Simulation summary

compound	symmetry	case	theory	remark	result
Si	-	bromine at a substitutional site, charge +2, 1 unpaired electron, no free-carrier scattering, 1e20 defects/cm³	PBEsol (partly with r2SCAN force constants) + T-matrix and Boltzmann transport	the same calculation in r2SCAN missed its lab check on dopants that give free carriers; leaves out scattering by the defect's spin or reorientation; from a small supercell, whose images affect the defect strongly	average phonon-defect scattering rate at 1 THz due to force-constant changes only 0.55 ns⁻¹; average phonon-defect scattering rate at 1.5 THz due to force-constant changes only 3.0 ns⁻¹; average phonon-defect scattering rate at 2 THz due to force-constant changes only 12 ns⁻¹; average phonon-defect scattering rate at 3 THz due to force-constant changes only 200 ns⁻¹; average phonon-defect scattering rate at 4 THz due to force-constant changes only 160 ns⁻¹; average phonon-defect scattering rate at 6 THz due to force-constant changes only 96 ns⁻¹
monoclinic Ga<sub>2</sub>O<sub>3</sub>	-	sulfur-for-oxygen substitution, threefold (two octahedral Ga neighbors) O site, charge +2, S relaxed off the site, no free-carrier scattering, 1e20 defects/cm³	r2SCAN + T-matrix and Boltzmann transport	this method missed its lab check on dopants that give free carriers; the defect's scattering is probably a little low; the longest shear waves are probably too slow	average phonon-defect scattering rate at 1 THz due to force-constant changes only 0.79 ns⁻¹
zinc-blende InAs	F-43m	Ni on In's site, neutral, 3 unpaired electrons, 1e20 defects/cm³	PBEsol (partly with r2SCAN force constants) + T-matrix and Boltzmann transport	the same calculation in r2SCAN missed its lab check; leaves out scattering by the defect's spin or reorientation; the change in the bonds probably reaches beyond the atoms calculated; from a small supercell, whose images affect the defect strongly; the host's gap nearly or wholly closes in this functional; sensitive to a small gap between the defect's levels	average phonon-defect scattering rate at 0.5 THz due to force-constant changes only 0.24 ns⁻¹; average phonon-defect scattering rate at 1 THz due to force-constant changes only 5.7 ns⁻¹; average phonon-defect scattering rate at 1.5 THz due to force-constant changes only 51 ns⁻¹; average phonon-defect scattering rate at 2 THz due to force-constant changes only 39 ns⁻¹
ZnTe	F-43m	Sb on Te's site, charge -1, no free-carrier scattering, 1e20 defects/cm³	PBEsol (partly with r2SCAN force constants) + T-matrix and Boltzmann transport	the same calculation in r2SCAN missed its lab check on dopants that give free carriers; the defect's scattering is probably a little low; the change in the bonds probably reaches beyond the atoms calculated	average phonon-defect scattering rate at 0.5 THz due to force-constant changes only 0.0074 ns⁻¹; average phonon-defect scattering rate at 1 THz due to force-constant changes only 0.50 ns⁻¹; average phonon-defect scattering rate at 1.5 THz due to force-constant changes only 15 ns⁻¹; average phonon-defect scattering rate at 2 THz due to force-constant changes only 7.1 ns⁻¹